Computed values

interstitial O in amorphous In-Ga-Zn-O with an In:Ga:Zn atomic ratio of 2:1:1, peroxide-type site, coordination in charge state 0: O_a (Ga 2.05 Å, In 2.49 Å, In 2.60 Å), O_b (In 2.15 Å, In 2.21 Å) by r2SCAN (remark: a learned potential made the glass; not checked against measurements, and a related check on crystals missed; one site in one model; includes a lasting rearrangement of the glass) -> (2-/0) charge transition level above the VBM 0.60 eV
(001)-oriented polar orthorhombic Hf$_{0.5}$Zr$_{0.5}$O$_{2}$ (space group Pca2_1) between short-circuited (110)-oriented tungsten electrodes, 8 cation planes thick, ordered alloy, bcc W strained to fit the film, single domain, polarization counted from cubic fluorite, with Si in place of all the outermost cations at its top interface, polarized away from the top interface, planes counted from the interface that the polarization points away from by r2SCAN+rVV10 (remark: not checked against measurements; an interface reacted) -> mean Bader charge per cation in cation plane 1 2.60 e, mean Bader charge per cation in cation plane 2 2.67 e, mean Bader charge per cation in cation plane 3 2.67 e, mean Bader charge per cation in cation plane 4 2.67 e, mean Bader charge per cation in cation plane 5 2.67 e, mean Bader charge per cation in cation plane 6 2.67 e
proton dissociation step [In(C$_{2}$H$_{7}$NO)(H$_{2}$O)$_{4}$]^3+ <=> [In(C$_{2}$H$_{7}$NO)(OH)(H$_{2}$O)$_{3}$]^2+ + H^+ in water, ligand, in any protonation state: ethanolamine by ωB97M-V/SMD//B3LYP-D4 with 12 explicit outer waters plus a DLPNO-CCSD(T) correction found without them (remark: the same calculation in ωB97M-V/SMD missed its lab check; the method's mean absolute error on like measurements is 1.9 log units; a structure keeps a stray imaginary mode; a species may have a lower form) -> acid ionization constant (pK_a) at 25 °C 2.4
the reaction Si2H6* → SiH3SiH2* + H* on Si-terminated HfSi(210) (axes b < c < a) by rev-vdW-DF2 (remark: this method missed its lab check) -> intrinsic activation energy of the surface step, from the adsorbed reactant 0.25 eV, apparent activation energy relative to the gas-phase reactant -1.46 eV
gas-phase reaction GaH2(OiPr) → GaH2 + OiPr by ωB97M-V//PBE0-D3(BJ) (remark: not checked against measurements) -> DH_298 (bond dissociation enthalpy) 394.7 kJ mol⁻¹, reaction Gibbs energy, Δ$_{r}$G, at T = 298 K and p = 1 bar 345 kJ mol⁻¹, reaction Gibbs energy, Δ$_{r}$G, at T = 500 K and p = 1 bar 311 kJ mol⁻¹, reaction Gibbs energy, Δ$_{r}$G, at T = 700 K and p = 1 bar 276 kJ mol⁻¹
Ru(0001) surface covered by disordered RuO$_{2}$ with 3.8 OH/nm² (Ru native-oxide model), reaction Ru(tmm)(CO)3 → C7H5O3Ru* + H* (by C-H scission; Ru(tmm)(CO)3 = tricarbonyl(trimethylenemethane)ruthenium), in-plane cell area 1.57 nm² by rev-vdW-DF2//r2SCAN+rVV10 (remark: r2SCAN+rVV10 missed its lab check on barriers; includes a change of the surface's moments; its electronic state is in doubt; one patch of a glass that a learned potential made; the adsorbed molecule has a nearly broken bond) -> reaction barrier from the adsorbed state 1.18 eV
hydroxylated monoclinic HfO2(-111), with 2.3 terminal OH and 2.3 bridging OH per nm², surface Hf atom (bonded to 6 O, and to O of the adsorbate; 1.9 Å below the adsorbate-free surface's top heavy atom) beside the adsorbed product of the step O-Hf(C5H5)(NMe2)2* + O3 → O-Hf(C5H5)(NMe2)(NMeCH2-OOOH)* (earlier: HfCp(NMe2)3 binds at O-H and loses NMe2 as HNMe2), coverage 0.76 per nm² by r2SCAN ΔSCF on r2SCAN+rVV10 geometries (remark: its lab check passed, but had no case like this; its calibration, in a metal, may not carry over; the product may have lower forms; less sure for a transition metal in a compound) -> E$_{B}$(Hf 4f7/2) (adsorbate-free surface E$_{vac}$ = 0, calibrated to one experimental line) 21.41 eV
aqueous cleavage of the Si-O bond of SiF3-OSi(CH3)3 (a cluster model of a silylated oxide or low-k film) by F⁻, microsolvated by 3 extra waters, 1 mol/L etchant, associative route by LC-ωPBE-D3(BJ)/SMD//B3LYP-D4 (remark: this method missed its lab check; no saddle was found, so a constrained structure stands in for it) -> Gibbs free energy change at 25 °C from the separated reactants to transition state 1 (Si-F bond-forming step) 37.0 kJ mol⁻¹
the gas-phase dissociation Mg(NMe2)(OH) → Mg(OH) + NMe2 by PBE0-D3(BJ)//ωB97X-D3(BJ) (remark: not checked against measurements) -> ΔE$_{diss}$(0 K) 2.63 eV
the reaction HN(CH3)2* → CH3NHCH2* + H* on Ni-terminated δ-Ni2Si(100) (axes b < a < c) by harmonic transition-state theory on RPBE//rev-vdW-DF2 -> log₁₀ of the forward rate constant k$_{f}$ (s⁻¹) at 200 °C 1.4, log₁₀ of the forward rate constant k$_{f}$ (s⁻¹) at 300 °C 3.3, log₁₀ of the forward rate constant k$_{f}$ (s⁻¹) at 400 °C 4.6, log10 of the reverse rate coefficient in s⁻¹ per surface site at 300 °C, for unit coverages of the reacting species 8.6, reactive sticking coefficient at 300 °C (log10) -7.5
N in place of one Cu atom 3.6 Å below the Cu(100) surface, N relaxes off the site by RPBE on rescaled rev-vdW-DF2 geometries (remark: the same calculation in rev-vdW-DF2 missed its lab check on pure metals) -> E$_{subst}$ for N replacing Cu, with μ(N) = E(NH$_{3}$, gas) − (3/2)E(H$_{2}$, gas) and μ(Cu) = E(solid Cu) per atom 3.78 eV, E$_{seg}$ (vs. equivalent site 5.4 Å deep, negative when this site is preferred) 0.01 eV
tetragonal ZrO$_{2}$:Ge (P42/nmc, Ge at 6.25% of cations), in-plane lattice fixed to the polar phase's (111) plane at -2% biaxial strain, most stable orientation of this phase, one Zr$_{30}$Ge$_{2}$O$_{64}$ special quasirandom structure by r2SCAN (remark: the same calculation in r2SCAN+rVV10 missed its lab check; the tetragonal cell is distorted, and is tetragonal only on average) -> mean static k value at fixed strain 56.6, static permittivity normal to the film at fixed strain, with its fourfold axis at about 55° to the film's normal 80.9, minimum principal static dielectric constant (clamped, constant strain) 18.7, intermediate principal value of the clamped static dielectric tensor 38.3, ε$_{max}$^S (static, largest principal value) 112.8